Calculated properties

Task: estimate the DFT-HSE06 result for AlTiC (space group #129).
Answer: DOS within ~0.2 eV of EF 0.386 states/eV per atom

Q: What does HSE06+D3(BJ) give for ReWS3Se (space group #156)?
A: The DOS within ~0.2 eV of EF is 0.344 states/eV per atom.